| compound | space group | functional | result |
|---|---|---|---|
| Cu2ZnGeSe4 | I-4 | vdW-DF2 | formation energy -0.4 eV/atom |
| Pb4FeSb6S14 | P21/c | rev-vdW-DF2 | magnetic moment 0.0 μB/atom |